Simulation summary

At the LDA level, Br2Cl4Rb2Ru (I4/mmm) shows a density of states N(E) averaged over approximately EF ± 0.2 eV of 0.656 states/eV per atom, a spin polarization near EF of -99.14 % and a maximum local spin moment of 1.330 μ_B. According to TM, a (1 0 0)-oriented surface of D022-Ni3Ti (3.5 Å slab) has a density of states N(E) averaged over approximately EF ± 0.2 eV of 1.205 states/eV per atom. According to HSE03, a (10-10)-oriented surface of Cu2LaMg (P63/mmc) (4.0 Å slab) (remark: doubtful) has a density of states N(E) averaged over approximately EF ± 0.2 eV of 0.916 states/eV per atom. According to PBEsol, AuBaNiSn2 (P4/nmm) (remark: doubtful) has a density of states N(E) averaged over approximately EF ± 0.2 eV of 0.514 states/eV per atom. According to r2SCAN, a (1 0 0)-oriented surface of Au2BiPd2 (P4/mbm) (10.8 Å slab) has a density of states N(E) averaged over approximately EF ± 0.2 eV of 0.456 states/eV per atom. According to r²SCAN+SOC, VMoC (P3m1) has a density of states N(E) averaged over approximately EF ± 0.2 eV of 0.475 states/eV per atom and a mean magnitude of the group velocity on the Fermi surface of 4.824 10⁵ m/s. At the rMS-RPBEl level, the (10-11) surface of Pd2NiSn4 (R-3m) (14.4 Å film) shows a density of states N(E) averaged over approximately EF ± 0.2 eV of 0.456 states/eV per atom. According to HISS, FeHfNiSi2 (I-4m2) has a density of states N(E) averaged over approximately EF ± 0.2 eV of 0.268 states/eV per atom. At the r2SCAN level, Cu2GaNiSc4 (R-3m) shows a density of states N(E) averaged over approximately EF ± 0.2 eV of 0.666 states/eV per atom. According to r²SCAN+D3(BJ), a (1 1 0)-oriented surface of CuMg3Sc4 (P4/mmm) (4.6 Å slab) has a density of states N(E) averaged over approximately EF ± 0.2 eV of 0.901 states/eV per atom. According to rev-vdW-DF2, NbTa3V (C2/m) has a density of states N(E) averaged over approximately EF ± 0.2 eV of 1.460 states/eV per atom. According to TM, a (0 0 1)-oriented surface of CoNbSi (P4/nmm) (6.2 Å slab) has a density of states N(E) averaged over approximately EF ± 0.2 eV of 0.748 states/eV per atom.